First-principles data

Formula & System & Theory & Remark & Result \\
\hline
Si(001)-2×1 with adsorbed H on all spectator sites & band of the antisymmetric Si-H stretch of SiH3 bonded to Ge (2 modes per cell) at the reacting site after the step SiH3CH3(g) → SiH3* + CH3* (at neighbouring atoms of two dimers in one row (bare Ge and bare Ge)), lateral cell size 2.4 nm² & GGA-PBEsol & not checked against measurements; the product may have lower forms & IR intensity per cell with the field normal to the surface 5.1 km/mol \\
amorphous SiO2 (densified) & one Ne atom, at one cell's lowest site, centred 3.02 Å from the nearest atom of the undisturbed glass, closest contacts Ne to O 3.03 Å and Ne to O 3.05 Å, at rest & r2SCAN+rVV10 & the glass is a bond-switching model & Bader atomic charge Q(Ne) -0.02 e; largest single-atom displacement of the glass network 0.01 angstrom; ΔE_strain of the amorphous host 0.00 eV \\
five-coordinate site of α-AlF3(01-12) & reaction Al(C2H5)2* + F* + C2H6(g) → Al(C2H5)3* + HF(g) at a top Al atom (originally bonded to 5 F), lateral cell area of 1.92 nm² & r2SCAN+rVV10 & not checked against measurements; a state may be metastable & reaction energy of the ligand's uptake 2.67 eV \\
low-density a-InGaZnO4 (ρ = 4.75 g/cm³) & O atom (bonded to 1 Ga and 2 Zn at 1.81 to 1.98 Å), quenched structure 1, no defects & HSE06 on r2SCAN geometries & such values missed their lab check; a learned potential made the glass & C_Q(¹⁷O) 5.37 MHz \\
reaction Rh(CH3C(O)CHC(CH2)O)(acac)2* → Rh(acac)2* + CH3C(O)CHC(CH2)O* on Rh(111) & acac: acetylacetonate & r2SCAN+rVV10//rev-vdW-DF2 & the same calculation in rev-vdW-DF2 missed its lab check; the slab's lower magnetic state isn't used & activation barrier relative to the adsorbed reactant 1.09 eV \\
amorphous phase of In-Ga-Zn-O with 10:1:1 cation stoichiometry & Ga atom (bonded to 4 O; to 5 O without the defect; 2.26 Å from the defect) at an O vacancy (charge +2; the missing O was bonded to 2 In and 1 Ga; nearest metals In at 2.0 Å, In at 2.2 Å, Ga at 2.3 Å, In at 3.6 Å and Zn at 3.8 Å) & LAK on r2SCAN geometries & such values missed their lab check; a learned potential made the glass; includes a lasting rearrangement of the glass & ⁷¹Ga quadrupolar coupling constant C_Q -13.1 MHz \\
Ir/1T-SnS2 monolayer with one upper-face S monovacancy (one Ir atom, no substrate) & - & r2SCAN+rVV10 & not checked against measurements & trans-sheet penetration energy barrier measured from the deepest adsorption or binding site 2.97 eV \\
SnS2/CuInP2Se6 heterostructure (monolayer on polar monolayer) & SnS2(√3×√3)/polar layer(1×1), interlayer twist 30°, polar layer strained to commensurability, its Cu side at the interface, its dipole toward the interface & rev-vdW-DF2 with spin-orbit coupling & not checked against measurements & valence band maximum relative to the vacuum above (at Γ in the supercell's folded zone) -5.691 eV; fraction of the VBM state localized on layer 1 from the bottom 99 %; fraction of the VBM state localized on layer 2 from the bottom 1 %; conduction band minimum relative to the vacuum above (at M in the supercell's folded zone) -5.405 eV; share of the CBM partial charge density in layer 1 from the bottom 9 %; share of the CBM partial charge density in layer 2 from the bottom 91 % \\
H-covered Ge(001)-2×1 & reaction SiH2Cl2(g) + H* → SiHCl2* + H2(g) (exchange with a surface group; the two bonds swap partners) at a surface Ge atom, 2.56 nm² cell & r2SCAN+rVV10 & - & ZPE correction to the activation barrier, relative to the adsorbed state -0.07 eV; ZPE correction to the transition state energy, referenced to the separated reactants -0.05 eV; ΔZPE_ads before reaction 0.02 eV; difference in zero-point energy between the separated products and the separated reactants (products minus reactants) -0.13 eV \\
TaBr2⁻ + Cl dissociation channel of isolated TaClBr2⁻ & - & ωB97M-V//ωB97X-D3(BJ) & not checked against measurements; a ground state's spin is unsure & D(0 K) 4.53 eV \\
the reaction cyclo[CH2CH2CH2CH2CH2]* → cyclo[CH2CH2CH2CH2CH]* + H* on Ru(10-11) & - & r2SCAN+rVV10//rev-vdW-DF2 & the same calculation in rev-vdW-DF2 missed its lab check & activation barrier relative to the adsorbed reactant 0.48 eV; transition-state energy relative to the gas-phase reactant -0.33 eV \\
H + Ca system (two neutral atoms in free space) & lowest-lying state found, measured from the free-atom dissociation limit & scalar-relativistic CCSD(T) & not checked against measurements & V(r = 0.6 Å) 42.95 eV; V(r = 0.7 Å) 27.19 eV; V(r = 0.9 Å) 12.09 eV; V(r = 1 Å) 8.156 eV; V(r = 1.1 Å) 5.326 eV; V(r = 1.2 Å) 3.224 eV \\
tetragonal (P4mm) BaTiO3(001) sandwiched between SrO-terminated SrRuO3(001) electrodes under short-circuit conditions & 17 cation planes with TiO2 outermost, ε_biaxial = -3%, SrRuO3 (Pm-3m perovskite) strained to the film's in-plane cell, sharp-interface monodomain model, planes indexed across the film from the tail to the head of P & r2SCAN+rVV10 & not checked against measurements & cation–anion polar displacement along the film normal in cation plane 7 0.19 angstrom; cation–anion polar displacement along the film normal in cation plane 8 0.17 angstrom; cation–anion polar displacement along the film normal in cation plane 9 0.19 angstrom; cation–anion polar displacement along the film normal in cation plane 10 0.17 angstrom; cation–anion polar displacement along the film normal in cation plane 11 0.19 angstrom; cation–anion polar displacement along the film normal in cation plane 12 0.17 angstrom \\
Rh in place of one Si atom 1.5 Å below the Si-terminated CoSi2(111) surface & - & RPBE on rescaled rev-vdW-DF2 geometries & the same calculation in rev-vdW-DF2 missed its lab check on pure metals; the thin clean slab is slightly more stable with its upper planes slid & E_sub (Rh replacing Si, solid Rh and Si as references) 0.51 eV; segregation energy E_seg with respect to the same type of site at a depth of 6.1 Å (negative if this site is favoured) 0.29 eV \\
4H-SiC & Ni_i, μ_tot(q = +2) = 2 μB, μ_tot(q = +1) = 1 μB, q = +1 in a metastable atomic configuration & DD-r2SCAN & such values missed their lab check & energy released on relaxing charge state +2 from the equilibrium geometry of charge state +1 to its own 0.61 eV; Huang–Rhys factor for lattice relaxation after the charge-state change +1 → +2, evaluated in charge state +2 17; ħΩ (charge +2, +2/+1 configuration coordinate) 33 meV; energy released on relaxing charge state +1 from the equilibrium geometry of charge state +2 to its own 0.50 eV; Huang–Rhys factor for lattice relaxation after the charge-state change +2 → +1, evaluated in charge state +1 16; ħΩ (charge +1, +2/+1 configuration coordinate) 27 meV \\
Σ11 (332)[1-10] symmetric tilt grain boundary in rock-salt TiC & - & RPBE & not checked against measurements & E_GB 2.032 J/m2 \\
ZrO2 (polar orthorhombic, No. 29) doped with Nb on 12.5% of cation sites and N on 6.25% of anion sites & stress-free, one SQS (Zr28Nb4O60N4), homogeneous switching, polar layers become spacers and spacers become polar & r2SCAN+rVV10 & - & volume per cation at the transition state 33.94 Å^3; calculated bandgap (at the transition state) 3.00 eV \\
bare Mo(110) & reaction Hhfac → C5HF6O2* + H* (by C-H scission; Hhfac = hexafluoroacetylacetone (enol)), 1.12 nm² cell, gas at 10 Pa & transition-state theory on optB88-vdW//r2SCAN+rVV10 & r2SCAN+rVV10 missed its lab check on sticking probabilities & Arrhenius activation energy for reaction from the adsorbed state (250 °C) 0.58 eV; log10 of the first-order rate constant for reaction of the adsorbed species, in s⁻¹, at 250 °C 7.9; log10 of the backward rate constant (s⁻¹) at 250 °C 4.1; log10 of the reactive sticking probability at 250 °C 0.0 \\
gas-phase reaction MoO2Br2 + Si(O)(OSiH3)2 → MoO2(OSiBr(OSiH3)2)Br & second reactant: a molecular model of a silanone, which is an Si=O; surface modeled: silica & PW6B95-D3(BJ)//ωB97X-D3(BJ) & not checked against measurements & Δ_rH(298 K) -267.9 kJ/mol \\
gas-phase dissociation ZnMe(NHMe) → Zn(NHMe) + CH3 & - & r2SCAN-D4//ωB97X-D3(BJ) & not checked against measurements & BDE(0 K) 3.01 eV \\
amorphous Si3N4 slab bearing 4.3 NH2 and 4.3 NH per square nanometer of surface & etch step (*N)3Si(NH2) + HF(g) → (*N)3SiF + NH3(g) (HF replacing NH2), at the Si atom initially coordinated to four N atoms at 1.72, 1.75, 1.77 and 1.77 Å, breaking the 1.72 Å bond, 1.16 nm² supercell & HSE06-D3(BJ)//r2SCAN+rVV10 with a CCSD(T) cluster correction & not checked against measurements; its edge-sharing tetrahedra may be unusually reactive; one patch of a glass that a learned potential made; one site of one small amorphous model; the surface is metastable, as it has a lower form & ΔE_rxn with reactants and products at infinite separation -0.99 eV; ΔE (separated reactants → adsorbed products) -1.38 eV; energy required to desorb the volatile reaction product 0.38 eV \\
interstitial H near the interface of amorphous HfO2 on amorphous Al2O3 & 0.3 Å into the amorphous Al2O3 from interface 2, bonded to 1 O at charge +1, bonded to 2 Hf at charge -1 & HISS & one site in one model; shallow levels aren't counted; its depth differs with its charge & preferred charge state for a Fermi level at the valence band top of amorphous HfO2 1 e; charge state of lowest formation energy at the conduction band minimum of amorphous HfO2 -1 e \\
gaseous ZrCl3(OEt)⁻ & doublet, anion of: trichloro(ethoxo)zirconium & ωB97X-D3(BJ) & - & Zr Hirshfeld charge 0.40 e; Hirshfeld charge on each Cl atom -0.37 e; Hirshfeld charge of the OEt ligand -0.31 e; unpaired spin population on zirconium from Hirshfeld analysis 0.84; spin population (Hirshfeld) of each chlorine atom 0.04; Hirshfeld spin on the OEt group 0.04 \\
Σ33 (225)[1-10] symmetric tilt grain boundary in fcc Cu & - & r²SCAN & this method missed its lab check; may include another fault beside the boundary; a lower structure may exist; may depend on the cell's size & E_GB 0.683 J/m2; excess volume per area, ΔV/A 0.17 angstrom \\
polar orthorhombic Hf0.5Zr0.5O2 (space group 29) with a cation-site Ti fraction of 6.25% & Hf15Zr15Ti2O64 SQS (one configuration), (111) film strained biaxially by -1%, collective polarization reversal with role reversal of polar and spacer layers & r²SCAN & not checked against measurements; another path to the same state is lower & polarisation switching barrier 52.4 meV per formula unit \\
amorphous phase of In-Ga-Zn-O with 4:2:3 cation stoichiometry & O atom (bonded to 4 Zn; 3.32 Å from the defect) at an O vacancy (charge 0; the missing O was bonded to 1 In, 1 Ga and 1 Zn; nearest metals Ga at 1.5 Å, Zn at 1.6 Å, In at 2.1 Å, In at 3.2 Å and In at 3.4 Å) & r²SCAN & such values missed their lab check; a learned potential made the glass & C_Q(¹⁷O) -2.65 MHz; electric field gradient asymmetry parameter 0.55 \\
initially bare Al(110), after adsorbing 2.2 H per nm² & removal of one surface atom as AlH(g), 0.90 nm² cell & rev-vdW-DF2//r2SCAN+rVV10 & not checked against measurements; an upper bound & energy of removal at the most favourable site found, using surface ligands where any are needed 2.59 eV \\
thermal ALD of PtSi on Si-terminated PtSi(011) (axes b < a < c) from Pt(CH3)2(cod), then SiHCl3, then H2 & doses: 10 Pa for 2 s then 100 Pa for 10 s then 100 Pa for 10 s, with 5 s purges, cod: 1,5-cyclooctadiene & a mean-field microkinetic model on rev-vdW-DF2 (worse than guessing on published processes) & this model missed its lab check; growth from the precursor alone may be false; the model has no sink for the precursor's carbon, so any that stays limits growth; some by-products' volatility is assumed; no growth of PtSi; that may be false, as this functional puts deposition too far uphill & net growth per cycle of platinum at a deposition temperature of 400 °C 0.00 atoms/nm²; net growth per cycle of silicon at a deposition temperature of 400 °C 0.00 atoms/nm² \\
gaseous Al(OiPr)3⁺ & doublet, cation of: triisopropoxoaluminium & ωB97X-D3(BJ) & - & zero point energy (ZPE) 8.046 eV \\
amorphous phase of In-Ga-Zn-O with 5:1:3 cation stoichiometry & In atom (neighbours O at 2.14, 2.18, 2.27, 2.28, 2.31 and 2.33 Å; nearest metal In at 3.15 Å; 4.12 Å from the defect) at an O vacancy (charge +1; the missing O was bonded to 4 In; nearest metals In at 2.0 Å, In at 2.0 Å, In at 2.3 Å, In at 3.6 Å and In at 3.7 Å) & LAK on r2SCAN geometries & a learned potential made the glass; it may ionize in a larger cell; this form is never the stable one in HSE06 & s-orbital spin population in the atom's PAW sphere 0.003 electrons; p-orbital spin population in the atom's PAW sphere 0.000 electrons; d-projected spin population within the atomic PAW sphere 0.001 electrons \\
amorphous Al2O3 with 7.2 OH groups/nm² & O atom (bonded to C) of intact adsorbed RuCpEt(CO)2, areal coverage of 0.90 per square nanometer & r2SCAN ΔSCF on r2SCAN+rVV10 geometries & not checked against measurements; one small patch, and a learned potential made the glass; the surface is metastable, as it has a lower form & core-level O 1s binding-energy shift (relative to O bonded to C in gaseous RuCpEt(CO)2) -0.03 eV; initial-state part of the O 1s shift (relative to O bonded to C in gaseous RuCpEt(CO)2) 0.68 eV; final-state (screening) part of the O 1s shift (relative to O bonded to C in gaseous RuCpEt(CO)2) -0.71 eV \\
gaseous Zr(NCO)(OMe)2 & name: (isocyanato)dimethoxozirconium & ωB97M-V//ωB97X-D3(BJ) & not checked against measurements & adiabatic ionization energy (AIE) 6.37 eV \\